compound, symmetry, observed, functional, formation energy [eV atom⁻¹]
ferric oxide (Fe₂O₃), "C2/c, no. 15", "Fe2O3 (α, R-3c): formation enthalpy -824.2 kJ/mol (298 K)", r²SCAN+U, -1.64